Calculations on the elementary reaction NH2* + O* → NH* + OH* on ε-TaN(10-11) with N termination with rev-vdW-DF2 (remark: the barrier may be too low, as DFT didn't follow the whole path; a much lower path may exist) yield a transition-state N–H bond length for the bond being broken of 1.33 Å, a TS H···O distance (bond formation) of 1.17 Å, an imaginary frequency of the transition state (magnitude, rigid slab) of 934 1/cm, a net charge on the adsorbate at the saddle point (Bader partitioning) of -1.66 e and a zero-point energy correction to the forward activation energy of -0.13 eV.
With rev-vdW-DF2, we obtain for the reaction Mo((CH3)3CNH)((CH3)3CN)(NH)* → Mo((CH3)3CN)2(NH)* + H* on Mo/N-terminated β-Mo2N(001) a transition-state N–H bond length for the bond being broken of 1.41 Å, an imaginary frequency of the transition state (magnitude, rigid slab) of 1233 1/cm, a net charge on the adsorbate at the saddle point (Bader partitioning) of -1.16 e and a zero-point energy correction to the forward activation energy of -0.19 eV.